DFT results

According to HSE06 hybrid DFT, AuCdGa2 [Cmcm] has a theoretical electronic band gap of 0.00 eV.
At the HSE06 hybrid DFT level, CuPtNi2Al2 [Amm2] shows a frequency of the lowest Γ-point optical mode (negative values denote imaginary frequencies) of 110.1 1/cm.